First-principles data

compound; case; theory; remark; result
the gas-phase reaction Ru(allyl)2(CO)2 + H2 → Ru(allyl)H(CO)2 + propene; -; ωB97M-V//PBE0-D3(BJ); "not checked against measurements; oxidative addition wasn't searched"; "ΔH^‡ at 298 K for one step, referenced to isolated reactants 111.7 kJ/mol; Gibbs free energy of activation at 298 K and 1 bar (one step, relative to separated reactants) 142 kJ/mol; Gibbs free energy of activation at 500 K and 1 bar (one step, relative to separated reactants) 164 kJ/mol; Gibbs free energy of activation at 700 K and 1 bar (one step, relative to separated reactants) 187 kJ/mol"
gas-phase reaction TiBr4 + NH3 → TiBr3(NH2) + HBr; -; ωB97M(2)//PBE0-D3(BJ); "not checked against measurements; the barrier from the reactants' complex may be much higher"; ΔH^‡ at 298 K for one step, referenced to isolated reactants 91.8 kJ/mol
gas-phase reaction Zr(nPr)(NMe2)3 → ZrH(NMe2)3 + propene; -; CCSD(T)//PBE0-D3(BJ); not checked against measurements; enthalpy of activation at 298 K (one step) 128.3 kJ/mol
gas-phase reaction HMe-amd → CH3NC(CH3)NCH2 + H2; HMe-amd: N,N'-dimethylacetamidine; ωB97M(2)//PBE0-D3(BJ); the same calculation in ωB97M-V missed its lab check on main-group barriers; activation enthalpy at 298 K (one step) 318.5 kJ/mol
gas-phase reaction MoO2Br2 + Si(NH2)4 → MoO(OSi(NH2)3)(NH2)Br2; "second reactant: a molecular model of an amino group; surface modeled: silicon nitride"; ωB97M-V//ωB97X-D3(BJ) (ωB97X-V for some structures); "not checked against measurements; another of the model's groups binds in the highest saddle, which may lie too low"; activation enthalpy at 298 K relative to the separated reactants on the singlet surface -12.3 kJ/mol
gas-phase protolysis Mo(CH2CHCH2)Cp(CO)2 + HCl → Mo(CH2CHCH2)Cl(CO)2 + CpH; -; PBE0-D3(BJ)//ωB97X-D3(BJ); the same calculation in ωB97M-V missed its lab check on activation energies; activation enthalpy at 298 K relative to the separated reactants on the singlet surface 115.7 kJ/mol
formation of WH(OH)Cl4 from WOCl4 and H2 via gas-phase addition; -; PW6B95-D3(BJ)//ωB97X-D3(BJ); not checked against measurements; activation enthalpy at 298 K relative to the separated reactants on the singlet surface 196.3 kJ/mol
the gas-phase protolysis Co(CH2CHCH2)(CO)3 + CH3OH → Co(CH3O)(CO)3 + CH3CHCH2; -; r²SCAN-D4//ωB97X-D3(BJ); the same calculation in ωB97M-V missed its lab check on activation energies; enthalpy of activation at 298 K (triplet pathway, from separated reactants) 140.1 kJ/mol
gas-phase reaction SbH2(OtBu) → SbH2(OH) + Me2C=CH2; -; PBE0-D3(BJ); not checked against measurements; "enthalpy of activation at 298 K (one step) 223.2 kJ/mol; Δ‡S (one step, 298 K, 1 bar) 11 J/(mol K)"
protolytic ligand substitution of MoCl5(g) with (CH3)2NNH2(g) that produces Mo(CH3N(CH3)NH)Cl4(g) and releases HCl(g); -; PBE0-D3(BJ)//ωB97X-D3(BJ); the same calculation in ωB97M-V missed its lab check on activation energies; doublet TS enthalpy relative to isolated reactants (T = 298 K) -52.8 kJ/mol
gas-phase reaction Mo(O)HCl2 → MoOCl + HCl; -; PBE0-D3(BJ); "not checked against measurements; the saddle lies below the separated products; the products need a change of spin"; "enthalpy of activation at 298 K (one step) 223.4 kJ/mol; Δ‡S (one step, 298 K, 1 bar) 13 J/(mol K)"
gas-phase reaction Si(OMe)3(OEt) → SiH(OMe)3 + MeCHO; -; r²SCAN-D4//PBE0-D3(BJ); not checked against measurements; enthalpy of activation at 298 K (one step) 286.0 kJ/mol
abstraction reaction Zn(C2H5)2 + OH → Zn(CH3CH)(C2H5) + H2O in the gas phase; -; r²SCAN-D4//ωB97X-D3(BJ); the same calculation in ωB97M-V missed its lab check on activation energies; doublet TS enthalpy relative to isolated reactants (T = 298 K) -77.4 kJ/mol
gas-phase reaction Ru(EtCp)2 + NH3 → Ru(EtCp)(NH2) + EtCpH; -; PBE0-D3(BJ); "not checked against measurements; the saddle lies below the separated products; the barrier from the reactants' complex may be much higher"; "ΔH^‡ at 298 K for one step, referenced to isolated reactants 215.0 kJ/mol; ΔS_act at 298 K, 1 bar (one step, reactants at infinite separation) -145 J/(mol K)"
ligand-exchange pathway from SiCl4 + BH3 to SiHCl3 + BH2Cl in the gas phase; -; ωB97M-V//ωB97X-D3(BJ); not checked against measurements; activation enthalpy at 298 K relative to the separated reactants on the singlet surface 58.9 kJ/mol
gas-phase silylation Al(CH3CH(CH3)O)(CH3)2 + SiH4 → Al(SiH3)(CH3)2 + CH3CH(CH3)OH; -; PBE0-D3(BJ)//ωB97X-D3(BJ); "not checked against measurements; the saddle lies below the separated products"; activation enthalpy at 298 K relative to the separated reactants on the singlet surface 96.3 kJ/mol